Calculated properties

We ran HSE06 on r2SCAN+rVV10 geometries on a free-standing (001) slab of polar orthorhombic (Pca21) HfO2 with 6 cation layers (polar axis c, with 1 HF taken up on each face per 26 Å² cell, faces named by its polarization as cut) (remark: not checked against measurements) and found that its energy of the uncleaved crystal above the bulk monoclinic phase (space group P21/c) is 72.4 meV per cation. When a free-standing (100) slab of polar orthorhombic (Pca21) ZrO2 with 2 cation layers (polar axis c, bare) is calculated with one-shot HSE06 on r2SCAN+rVV10 orbitals and geometries (remark: not checked against measurements), the energy of the uncleaved crystal above the bulk monoclinic phase (space group P21/c) is 62.4 meV per cation.